Simulation summary

fluorinated monoclinic HfO2(-111), with 18.3 F per nm², reaction Hf(acac)* + 3 F* → Hf vacancy + HfF3(acac)(g) at a top Hf atom (originally bonded to already come out onto the surface, 6.3 Å from its site, and has 6 F), in a rebuilt form of the surface, 1.31 nm² cell
functional: HSE06-D3(BJ)//r²SCAN+rVV10
remark: not checked against measurements; the surface has many rebuilt forms, and lower ones may exist; the surface is metastable, as it has a lower form
desorption energy of the etch product: 3.42 eV

bond scission of adsorbed CHCHCCHCHO that gives CHCHCCHCO* and H* on copper (111)
functional: rev-vdW-DF2
remark: this method missed its lab check
activation barrier from the adsorbed reactant: 0.85 eV

zincite (ZnO), N at the O position, spin-1/2 center with charge +2, near-Cs symmetry
functional: DD-PBE0 on HSE06 geometries
remark: this charge is never the stable one
net spin on all the N atoms: 0.51 electrons
net spin on all the O atoms: 0.41 electrons
net spin on all the Zn atoms: 0.09 electrons

tetragonal (P42/nmc) ZrO2 with La on 3.12% of the cation sites, Ga on 3.12% of the cation sites and compensating vacancies on 1.56% of the O sites, stress-free, one quasi-random Zr30LaGaO63 cell
functional: r²SCAN+rVV10
mean Bader charge of La: 2.15 e
mean Bader charge of Zr: 2.69 e
mean Bader charge of Ga: 1.99 e
mean Bader charge of O: -1.35 e

rock-salt MgO, Hf at the Mg position, lowest-energy configuration for each charge state
functional: DFT-HSE06
remark: the supercell may bias an open shell's anisotropy; a charge isn't stable at this strain; not checked against measurements
change in formation energy at +2% biaxial strain in the (001) plane in the most favourable orientation (charge 0): -269 meV

ferroelectric LiNbO₃, Zn at the Li position
functional: DFT-HSE06
remark: the host's gap is unsure; this method missed its lab check
transition level above valence band (+1/0): 4.71 eV
transition level below conduction band (+1/0): 0.52 eV

gas-phase reaction V(NEt2)4 + NH3 → V(NH2)(NEt2)3 + HNEt2
functional: PBE0-D3(BJ)
remark: not checked against measurements; the barrier from the reactants' complex may be much higher
activation enthalpy at 298 K (one step, from separated reactants): 72.9 kJ/mol
activation entropy at 298 K and 1 bar (one step, from separated reactants): -182 J/(mol K)

Mo(110), with half a layer of O in threefold hollows (2×1), S atom (in C4H9S; bonded to C, and to 3 Mo of the surface) of reacted BuSH (split into C4H9S (on Mo) and H (on Mo)), coverage 0.89 per nm²
functional: PBEsol ΔSCF on r²SCAN+rVV10 geometries
remark: its lab check passed, but had no case like this; other products may be lower
core-level S 2p3/2 binding energy (from the Fermi level, calibrated to one measured line): 162.43 eV

hydrogen-passivated (2×1) reconstruction of the silicon (001) surface, outside the reaction site, reaction I* + H* → HI(g) (recombinative desorption) at facing atoms of two dimer rows (Si-I and Ge-H), surface cell area 2.36 nm²
functional: RPBE//r²SCAN+rVV10
remark: not checked against measurements; a state with two lone dangling bonds may have a lower, spin-polarized form
reaction energy (to the separated products): 2.49 eV

Mo interstitial in a-Ti₃₅Al₁₅N₅₀, inserted into the largest voids, then relaxed, average over sites
functional: DFT-r2SCAN
remark: this method missed its lab check; a learned potential made the glass; the electronic state varies in some hops; single hops understate the barrier to diffusion
barrier of the easiest single hop: 2.02 eV
solution energy at the easiest hop's saddle (against bulk Mo): 3.44 eV

dissociation of adsorbed MoO(OH) into MoO₂* and H* on Si-terminated Mo₃Si(110)
functional: harmonic transition-state theory on rev-vdW-DF2
remark: this method missed its lab check on barriers
log10 of the forward rate constant in s⁻¹ (200 °C): 5.1
log10 of the forward rate constant in s⁻¹ (300 °C): 6.5
log10 of the forward rate constant in s⁻¹ (400 °C): 7.5
log10 of the backward rate constant in s⁻¹ (300 °C, per site at unit coverages): 3.3

the first intermediate in the aqueous cleavage of the Si-Sn bond of SiF3-SnH3 (a cluster model of SiGeSn) by water, 3 further explicit waters, in pure water, associative path; at this point: adduct
functional: B3LYP-D4/C-PCM
Si-Sn distance (bond to the leaving group): 2.584 Å
Si-O distance (new bond): 1.914 Å
angle between the new bond and the bond to the leaving group: 92 degrees